HfTe (#186) by RPA@r²SCAN → energy relative to the P-6m2 phase 523.0 meV atom⁻¹